First-principles data

Formula, Case, Theory, Remark, Result
amorphous In-Ga-Zn oxide (In:Ga:Zn = 1:1:4), "O atom (bonded to 1 In and 3 Zn; 3.53 Å from the defect) at interstitial H (charge -1; as H on metal; nearest metals Zn at 1.7 Å, In at 2.0 Å, Zn at 2.4 Å, Zn at 3.1 Å and Ga at 3.3 Å)", HSE06 on r2SCAN geometries, such values missed their lab check; a learned potential made the glass; usually not the lowest form at this charge, ¹⁷O quadrupole coupling constant (C_Q) 1.89 MHz
amorphous Ga-Zn oxide (Ga:Zn = 1:1), "O atom (bonded to 1 Ga and 3 Zn; 3.04 Å from the defect) at interstitial H (charge -1; as H on metal; nearest metals Zn at 1.7 Å, Zn at 1.9 Å, Zn at 2.3 Å, Zn at 2.8 Å and Zn at 3.0 Å)", LAK on r2SCAN geometries, such values missed their lab check; a learned potential made the glass; usually not the lowest form at this charge; includes a lasting rearrangement of the glass, ¹⁷O quadrupole coupling constant (C_Q) -2.69 MHz
"InGaZnO4 (amorphous, quench rate = 3 K/ps)", "O atom (bonded to 1 Ga and 2 Zn at 1.81 to 2.04 Å), undefected host, quenched structure no. 5", HSE06 on r2SCAN geometries, such values missed their lab check; a learned potential made the glass, ¹⁷O quadrupole coupling constant (C_Q) 4.51 MHz
"amorphous multicomponent oxide with In, Ga and Zn cations in a mole ratio of 5:1:3", "O atom (bonded to 3 In; 3.27 Å from the defect) at interstitial H (charge -1; as H on metal; nearest metals In at 2.0 Å, In at 2.1 Å, In at 2.3 Å, Zn at 2.8 Å and Ga at 3.4 Å)", HSE06 on r2SCAN geometries, such values missed their lab check; a learned potential made the glass; usually not the lowest form at this charge, ¹⁷O quadrupole coupling constant (C_Q) 5.13 MHz
amorphous In-Ga-O with In:Ga = 1:1, "O atom (bonded to 1 In and 2 Ga; 2.96 Å from the defect) at an O vacancy (charge 0; the missing O was bonded to 3 Ga; nearest metals Ga at 1.5 Å, Ga at 1.7 Å, Ga at 2.5 Å, In at 3.0 Å and Ga at 3.3 Å)", LAK on r2SCAN geometries, such values missed their lab check; a learned potential made the glass, ¹⁷O quadrupole coupling constant (C_Q) 5.39 MHz
"amorphous multicomponent oxide with In, Ga and Zn cations in a mole ratio of 10:1:1", "O atom (bonded to 2 In and 1 Ga; 2.65 Å from the defect) at interstitial H (charge +1; as a hydroxyl; nearest metals In at 2.5 Å, In at 2.6 Å, Zn at 2.8 Å, In at 3.1 Å and Ga at 3.3 Å)", LAK on r2SCAN geometries, "such values missed their lab check; a learned potential made the glass; the sign means little, as η is near 1", ¹⁷O quadrupole coupling constant (C_Q) -4.50 MHz
"amorphous multicomponent oxide with In, Ga and Zn cations in a mole ratio of 4:2:3", "O atom (bonded to 1 In and 2 Ga at 1.86 to 2.15 Å), undefected host, quenched structure no. 2", DFT-r2SCAN, such values missed their lab check; a learned potential made the glass, ¹⁷O quadrupole coupling constant (C_Q) 5.38 MHz; electric field gradient asymmetry parameter 0.47
amorphous In-Zn oxide (In:Zn = 1:3), "O atom (bonded to 1 In and 3 Zn at 2.04 to 2.12 Å), defect-free, quenched sample 3", LAK on r2SCAN geometries, such values missed their lab check; a learned potential made the glass, ¹⁷O quadrupole coupling constant (C_Q) -2.15 MHz